Formula & Case & Method & Remark & Result \\
\hline
C-on-O substitutional defect near the amorphous HfO$_{2}$/amorphous InGaZn$_{4}$O$_{7}$ heterointerface & d$_{int}$ = 3.7 Å (in a-InGaZn$_{4}$O$_{7}$, from interface #1) & HISS & one site in one model; the glass itself may hold the carrier; a nearby site is lower; a lower state of another sort isn't counted; includes a wider rearrangement of the stack; an unsure charge correction; the same calculation in HSE06 missed its lab check & (+6/+4) charge transition level above the VBM of amorphous InGaZn$_{4}$O$_{7}$ 0.43 eV \\
defect complex of W_Zn and H near the interface of amorphous Al$_{2}$O$_{3}$ on amorphous InGaZn$_{4}$O$_{7}$ & d$_{int}$ = 6.9 Å (in a-InGaZn$_{4}$O$_{7}$, from interface #1) & HSE06 & one site in one model; the glass itself may hold the carrier; not checked against measurements & (+5/+4) charge transition level above the VBM of amorphous InGaZn$_{4}$O$_{7}$ 2.46 eV \\